ωB97M-V/SMD//B3LYP-D4 run on third transition state in the aqueous oxidation of the Ge-Si bond of GeH2(SiH3)-SiH3 (a cluster model of SiGe) by HO2⁻, 4 further explicit waters, etchant at 1 mol/L, multistep oxidation; at this point: Ge-O forms, O-O breaks and H transfer finished: Ge-Si WBO (bond to leaving group) = 0.25, IAO-derived charge of the germanium center = -0.35 e, partial charge on the leaving silicon from intrinsic atomic orbital analysis = 0.89 e, Wiberg index of the developing Ge···O bond = 0.06
ωB97M-V/SMD//B3LYP-D4 run on first transition state in the aqueous oxidation of the Ge-Si bond of GeH(SiH3)2-SiH3 (a cluster model of SiGe) by H2O2 with F⁻, 3 further explicit waters, etchant at 1 mol/L, its parts already together, multistep oxidation; at this point: Si-F forms finished: Ge-Si WBO (bond to leaving group) = 0.87, IAO-derived charge of the germanium center = -0.19 e, partial charge on the leaving silicon from intrinsic atomic orbital analysis = 0.59 e
ωB97M-V/SMD//B3LYP-D4 run on TS1 for Ge-Si cleavage of GeH(SiH₃)₂-SiH₃ (SiGe cluster model) by HF + H₃O⁺ in aqueous solution, 3 further explicit waters, etchant at 1 mol/L, its parts already together, dissociative path; at this point: Ge-Si breaks and 2 H transfers finished: Ge-Si WBO (bond to leaving group) = 0.47, IAO-derived charge of the germanium center = 0.07 e, partial charge on the leaving silicon from intrinsic atomic orbital analysis = 0.62 e
ωB97M-V/SMD//B3LYP-D4 run on third transition state in the aqueous oxidation of the Ge-Si bond of Ge(SiH3)(OH)2-SiH3 (a cluster model of SiGe) by H2O2 with H3O⁺, 3 further explicit waters, etchant at 1 mol/L, its parts already together, multistep oxidation; at this point: 2 Ge-O bonds form, O-O breaks and 2 H transfers finished: Ge-Si WBO (bond to leaving group) = 0.12, IAO-derived charge of the germanium center = 0.53 e, partial charge on the leaving silicon from intrinsic atomic orbital analysis = 0.96 e, Wiberg index of the developing Ge···O bond = 0.37
ωB97M-V/SMD//B3LYP-D4 run on transition state in the aqueous oxidation of the Ge-Si bond of GeH(SiH3)2-SiH3 (a cluster model of SiGe) by peracetic acid with HF, 3 further explicit waters, etchant at 1 mol/L, its parts already together, one-step oxidation; at this point: Ge-O forms, Si-O forms, Ge-Si breaks, O-O breaks and 4 H transfers finished: Ge-Si WBO (bond to leaving group) = 0.74, IAO-derived charge of the germanium center = -0.14 e, partial charge on the leaving silicon from intrinsic atomic orbital analysis = 0.65 e, Wiberg index of the developing Ge···O bond = 0.14
ωB97M-V/SMD//B3LYP-D4 run on second intermediate in the aqueous oxidation of the Ge-Si bond of Ge(SiH3)F2-SiH3 (a cluster model of SiGe) by HO2⁻, 3 further explicit waters, etchant at 1 mol/L, multistep oxidation; at this point: with the bond whole finished: Ge-Si WBO (bond to leaving group) = 0.41, IAO-derived charge of the germanium center = 0.71 e, partial charge on the leaving silicon from intrinsic atomic orbital analysis = 0.83 e
ωB97M-V/SMD//B3LYP-D4 run on intermediate in the aqueous oxidation of the Ge-Si bond of Ge(OH)2-Si on an edge of a ten-atom cage cut from silicon and capped with H, as on a (100) face, with Si elsewhere (a cluster model of SiGe) by HO2⁻, 3 further explicit waters, etchant at 1 mol/L, multistep oxidation; at this point: with the bond whole finished: Ge-Si WBO (bond to leaving group) = 0.46, IAO-derived charge of the germanium center = 0.60 e, partial charge on the leaving silicon from intrinsic atomic orbital analysis = 0.51 e
ωB97M-V/SMD//B3LYP-D4 run on the second transition state in the aqueous cleavage of the Ge-Si bond of Ge(SiH3)(OH)2-SiH3 (a cluster model of SiGe) by OH⁻, 1 further explicit water, etchant at 1 mol/L, associative path; at this point: Ge-Si breaks finished: Ge-Si WBO (bond to leaving group) = 0.16, IAO-derived charge of the germanium center = 1.28 e, partial charge on the leaving silicon from intrinsic atomic orbital analysis = -0.26 e